Calculations on an ordered monolayer of the thiol C6HF5S (R-SH → RS* + H*, R = pentafluorophenyl, H* on a surface anion) on bare (111)-oriented Cu$_{2}$O surface (3.23 molecules per nm², 2 per cell) with rev-vdW-DF2 (remark: this kind of calculation missed its lab check; a non-stoichiometric surface may be more stable; the molecules pull a cation off the surface, and may etch it) yield a monolayer thickness (top atom of the uncoated surface to top atom of the molecules, excluding H) of 5.7 Å.
Calculations on an ordered monolayer of the aminosilane C8H21NSi (O-H* + R-SiMe2(NMe2) → O-SiMe2R* + HNMe2, R = butyl) on OH-terminated α-quartz SiO$_{2}$(0001) with 9.7 geminal OH groups per nm² (2.44 molecules per nm², 2 per cell) with rev-vdW-DF2 (remark: this kind of calculation missed its lab check) yield a monolayer thickness (top atom of the uncoated surface to top atom of the molecules, excluding H) of 5.7 Å.
Calculations on an ordered monolayer of the phosphonic acid C6H2F5O3P (R-PO(OH)2 → RPO3H* + ½ H2, R = pentafluorophenyl) on clean Cu(111) (3.64 molecules per nm², 2 per cell) with rev-vdW-DF2 (remark: this kind of calculation missed its lab check) yield a monolayer thickness (top atom of the uncoated surface to top atom of the molecules, excluding H) of 8.1 Å.
Calculations on an ordered monolayer of the thiol C10H5F17S (R-SH → RS* + H*, R = 1H,1H,2H,2H-perfluorodecyl, H* on a surface anion) on clean α-Al$_{2}$O$_{3}$(0001) surface (2.56 molecules per nm², 1 per cell) with rev-vdW-DF2 (remark: this kind of calculation missed its lab check) yield a monolayer thickness (top atom of the uncoated surface to top atom of the molecules, excluding H) of 10.4 Å.
With rev-vdW-DF2, we obtain for an ordered monolayer of the thiol C12H10S (R-SH → RS* + ½ H2, R = biphenyl-4-yl) on clean Ru(0001) (3.97 molecules per nm², 2 per cell) (remark: this kind of calculation missed its lab check) a monolayer thickness (top atom of the uncoated surface to top atom of the molecules, excluding H) of 9.9 Å.
Calculations on an ordered monolayer of the carboxylic acid C11H5F17O2 (R-COOH → RCOO* + H*, R = 1H,1H,2H,2H-perfluorodecyl, H* on a surface anion) on adsorbate-free anatase TiO$_{2}$(101) (2.58 molecules per nm², 1 per cell) with rev-vdW-DF2 (remark: this kind of calculation missed its lab check) yield a monolayer thickness (top atom of the uncoated surface to top atom of the molecules, excluding H) of 10.9 Å.
With rev-vdW-DF2, we obtain for an ordered monolayer of the alcohol C18H38O (R-OH → RO* + H*, R = octadecyl, H* on a surface anion) on clean monoclinic WO$_{3}$(001) (3.69 molecules per nm², 2 per cell) (remark: this kind of calculation missed its lab check; protons moved, so the layer isn't quite the equation's product) a monolayer thickness (top atom of the uncoated surface to top atom of the molecules, excluding H) of 14.8 Å.
With rev-vdW-DF2, we obtain for an ordered monolayer of the phosphonic acid C8H19O3P (R-PO(OH)2 → RPO3* + H2, R = octyl) on clean W(110) (3.54 molecules per nm², 1 per cell) (remark: this kind of calculation missed its lab check) a monolayer thickness (top atom of the uncoated surface to top atom of the molecules, excluding H) of 9.7 Å.
With rev-vdW-DF2, we obtain for an ordered monolayer of the phosphonic acid C2H7O3P (R-PO(OH)2 → RPO3H* + ½ H2, R = ethyl) on clean Co(0001) (4.76 molecules per nm², 1 per cell) (remark: this kind of calculation missed its lab check) a monolayer thickness (top atom of the uncoated surface to top atom of the molecules, excluding H) of 5.5 Å.
With rev-vdW-DF2, we obtain for an ordered monolayer of the carboxylic acid C11H5F17O2 (R-COOH → RCOO* + ½ H2, R = 1H,1H,2H,2H-perfluorodecyl) on clean Mo(110) (2.86 molecules per nm², 1 per cell) (remark: this kind of calculation missed its lab check; a carboxylate has bent over, and binds through its carbon too) a monolayer thickness (top atom of the uncoated surface to top atom of the molecules, excluding H) of 12.4 Å.
With rev-vdW-DF2, we obtain for an ordered monolayer of the silanetriol C2H8O3Si (O-H* + R-Si(OH)3 → O-Si(OH)2R* + H2O, R = ethyl) on β-Si3N4(0001) with 6.0 OH and 6.0 NH per nm² (4 molecules per nm², 2 per cell) (remark: this kind of calculation missed its lab check; the silanes aren't cross-linked) a monolayer thickness (top atom of the uncoated surface to top atom of the molecules, excluding H) of 4.1 Å.
With rev-vdW-DF2, we obtain for an ordered monolayer of the carboxylic acid C9H18O2 (R-COOH → RCOO* + ½ H2, R = octyl) on bare (100)-oriented TiN surface (4.48 molecules per nm², 2 per cell) (remark: this kind of calculation missed its lab check) a monolayer thickness (top atom of the uncoated surface to top atom of the molecules, excluding H) of 10.9 Å.